{"compound": "orthorhombic AsNbO3", "space_group": "Immm", "method": "r²SCAN+rVV10", "net magnetic moment [μB/atom]": 0.00}